crystal, case, functional, remark, result
"indium zinc oxide (amorphous, 2 In per 1 Zn)", "O atom (of a hydroxyl; neighbours Zn at 1.99 Å (which has 4 O), In at 2.30 Å (6 O), In at 2.46 Å (6 O); H at 0.983 Å; 0.98 Å from the defect) at interstitial H (charge +1; as a hydroxyl; nearest metals Zn at 2.4 Å, Zn at 2.6 Å, In at 2.7 Å, In at 2.9 Å and In at 2.9 Å), broadened by 1 eV, energy scale aligned to the experimental peak of ZnO", r2SCAN with half a core hole, such values missed their lab check; a learned potential made the glass, "O K-edge absorption onset at a cross section of 0.25 Mb 533.09 eV; E_centroid (O K-edge XAS, 528–548 eV) 539.84 eV; location of the 1st of 2 maxima in the O K-edge absorption cross-section 535.1 eV; E_peak (O K-edge XAS, 2nd of 2 peaks) 539.0 eV"
amorphous In-Ga-Zn-O (In:Ga:Zn = 1:4:1), "O atom (of a hydroxyl; neighbours Ga at 1.91 Å (which has 4 O), Ga at 1.93 Å (5 O); H at 0.983 Å; 0.98 Å from the defect) at interstitial H (charge +1; as a hydroxyl; nearest metals Ga at 2.4 Å, Ga at 2.4 Å, Ga at 2.8 Å, Zn at 2.9 Å and Ga at 3.0 Å), broadened by 1 eV, energy scale aligned to the experimental peak of ZnO", LAK with a full core hole on r2SCAN geometries, such values missed their lab check; a learned potential made the glass, "O K-edge absorption onset at a cross section of 0.25 Mb 534.49 eV; E_centroid (O K-edge XAS, 528–548 eV) 539.64 eV; O K-edge NEXAFS peak energy (sole peak) 537.5 eV"
amorphous InGaZnO4 of low density (5.24 g/cm³), "O atom (of a hydroxyl; neighbours Ga at 1.86 Å (which has 4 O), Ga at 1.93 Å (4 O); H at 0.997 Å; 1.0 Å from the defect) at interstitial H (charge +1; as a hydroxyl; nearest metals Ga at 2.4 Å, Ga at 2.5 Å, Zn at 2.9 Å, Zn at 3.1 Å and Ga at 3.2 Å), 1 eV broadening, energy scale calibrated to ZnO's measured peak", r2SCAN with half a core hole, such values missed their lab check; a learned potential made the glass, "O K-edge absorption onset at a cross section of 0.25 Mb 534.64 eV; E_centroid (O K-edge XAS, 528–548 eV) 540.71 eV; location of the 1st of 2 maxima in the O K-edge absorption cross-section 540.6 eV; E_peak (O K-edge XAS, 2nd of 2 peaks) 544.5 eV"
"indium zinc oxide (amorphous, 1 In per 3 Zn)", "O atom (neighbours Zn at 1.95 Å (which has 4 O), In at 2.09 Å (5 O), In at 2.16 Å (6 O), In at 2.32 Å (6 O)), quenched structure 7, no defects, broadening of 1 eV, energy axis shifted so the ZnO peak matches experiment", r2SCAN with a full core hole, such values missed their lab check; a learned potential made the glass, "O K-edge absorption onset at a cross section of 0.25 Mb 531.57 eV; E_centroid (O K-edge XAS, 528–548 eV) 538.53 eV; location of the 1st of 4 maxima in the O K-edge absorption cross-section 532.8 eV; E_peak (O K-edge XAS, 2nd of 4 peaks) 534.3 eV; oxygen K-edge NEXAFS peak position (3rd peak out of 4) 537.1 eV; energy of the 4th of 4 peaks in the oxygen K-edge X-ray absorption spectrum 540.0 eV"